{"formula": "a-InGaZnO₄", "case": "Zn atom (neighbours O at 1.85, 1.89 and 1.93 Å; nearest metal Ga at 3.00 Å; 3.32 Å from the defect) at an O vacancy (charge +2; the missing O was bonded to 1 Ga and 2 Zn; nearest metals Zn at 1.9 Å, Ga at 2.1 Å, Zn at 2.6 Å, Zn at 2.8 Å and Zn at 3.3 Å)", "xc": "HSE06 on r²SCAN geometries", "remark": "such values missed their lab check; a learned potential made the glass", "⁶⁷Zn quadrupolar coupling constant C_Q [MHz]": 46.9, "asymmetry parameter of the nuclear quadrupole interaction": 0.50}